Calculated properties

* hydroxylated β-Ga2O3(010), with 5.8 terminal OH and 5.8 bridging OH per nm², Sn atom (in C4H13N2OSn; bonded to 2 N and O, and to 3 O of the surface) of the adsorbed product of the step O-Sn(NMe2)3* + H2O → O-Sn(NMe2)2(OH)* + HNMe2 (earlier: Sn(NMe2)4 binds at O-H and loses NMe2 as HNMe2), coverage 0.73 per nm²: HSE06 ΔSCF on r²SCAN+rVV10 geometries (remark: its lab check passed, but had no case like this; its calibration, in a metal, may not carry over; the product may have lower forms) Sn 3d5/2 binding energy (referenced to the vacuum level of the adsorbate-free surface, calibrated to one measured line) 491.86 eV